Computed values

Task: estimate the r2SCAN+rVV10 result for dicobalt hexacarbonyl tert-butylacetylene adsorbed on α-cristobalite SiO2(101) with 4.9 Si-CH3 per nm² (coverage 0.61 per nm², intact).
Answer: surface distortion energy 0.01 eV, deformation energy of the adsorbate 0.02 eV, interaction energy between the deformed adsorbate and the deformed surface -0.58 eV and nonlocal dispersion contribution to the adsorption energy -0.45 eV

Task: estimate the r2SCAN+rVV10 result for atomic F adsorbed on aminated monoclinic HfO2(001), with 3.8 bridging NH2 and 3.8 bridging OH per nm² (coverage 0.95 per nm²) (remark: the surface is metastable, as it has a lower form; a bond of the surface opens).
Answer: surface distortion energy 3.17 eV, interaction energy between the deformed adsorbate and the deformed surface -6.48 eV, nonlocal dispersion contribution to the adsorption energy -0.08 eV, zero-point vibrational energy difference upon adsorption 0.06 eV and highest harmonic wavenumber of the adsorbate 401 cm^-1